Calculated properties

formula & space group & system & theory & average volume per atom [Å³/atom] \\
\hline
Zr$_{3}$Ag$_{3}$Hg$_{2}$ & Pmm2, orthorhombic & at 4 GPa & PET-MAD-S 1.6 (machine-learned potential) & 19.4 \\
Rb$_{3}$MnF$_{6}$ & I4/mmm, tetragonal & - & MACE-MPA-0 (machine-learned potential) & 20.5 \\
Zn2SeS & P3m1 & +2% uniaxial strain along [11-20] & r2SCAN+D3(BJ)-ATM & 21.1 \\
In$_{3}$As$_{2}$Sb & I$\bar{4}$m2, tetragonal & - & PBEsol & 30.3 \\
CdZn3S2Te2 & P-4m2 & +1.6% biaxial strain in the (001) plane & PBE & 26.3 \\
CdSnO$_{2}$ & P4mm, tetragonal & at 4.5 GPa & PET-OMat-S+D3(BJ) (machine-learned potential) & 15.1 \\
Tl$_{8}$C$_{4}$Te$_{2}$SeS & R3m, rhombohedral & -1% biaxial strain in the (11-20) plane & PBEsol & 24.7 \\
γ′-Ni3Al & Pm-3m & - & MEAM (force field) & 11.4 \\